Computed values

Formula	Symmetry	Case	Theory	Remark	Formation energy [eV]
Ta5W2	R-3m	neutral W-on-Ta antisite (next to 7 Ta and 1 W), 28-atom cell, W-rich	HSE06	doubtful: it includes the strain energy of another functional's geometry	-0.3
monoclinic Zr2Cu2Ga3	P21/m	neutral missing Ga atom (v_{Ga}) (3-fold site), 28-atom host supercell, chemical potentials taken from the elemental phases	PET-OMAD-S (machine-learned potential)	-	1.9